Simulation summary

HSE06 on r²SCAN geometries gives a Zn atom (bonded to 4 O; 3.62 Å from the defect) at an O vacancy (charge +2; the missing O was bonded to 2 Ga and 1 Zn; nearest metals Ga at 1.6 Å, Zn at 1.9 Å, Zn at 2.5 Å, Ga at 2.8 Å and Zn at 3.1 Å) in amorphous InGaZnO4 (remark: such values missed their lab check; a learned potential made the glass; includes a lasting rearrangement of the glass) a ⁶⁷Zn quadrupolar coupling constant C_Q of -16.9 MHz.